First-principles data

[PET-MAD-S 1.6 (machine-learned potential)] LaCu4In in F-43m, Va_La (q = 0), 24-atom simulation cell, with respect to the elemental phases: formation energy E_f = 2.58 eV
[EAM (force field)] Ni3Cu2Al3 in P-1 (remark: without LO-TO splitting): ω_max(Γ) = 317 1/cm
[DFT (r2SCAN)] CoPd in P3m1, Zn_Co (site 1 of 6), x_Zn = 16.7%: DOS near E_F (about ±0.4 eV) = 0.840 states/eV per atom, spin polarization near E_F = -53.83 %, total magnetization of the cell = 11.43 μ_B, largest on-site spin moment = 2.125 μ_B
[DFT (LDA)] MoOI3Cl in Cm (remark: doubtful: the cell and its end members may not have kept one structure): E_mix (ref. MoOCl4 and MoOI4, both I4) = 5.558 meV/atom
[DFT-PBEsol] rutile VO2 (100) in P4_2/mnm, thickness t = 11.3 Å: specific surface energy = 0.70 J/m²
[PBEsol+DMFT] CoCrP2 (010) in P2_1/m, thickness t = 9.2 Å: largest paramagnetic-state d-shell local moment at long times = 1.480 μ_B, highest instantaneous on-site magnetic moment of the d electrons = 2.410 μ_B
[DFT-PBEsol] Sc3CoGa3Ge2 in P31m, Al_Ge, site fraction 1/6: DOS near E_F (about ±0.4 eV) = 0.337 states/eV per atom
[DFT (r2SCAN)] Co2Si3Ge in Pn-3m: calculated E_g = 0.00 eV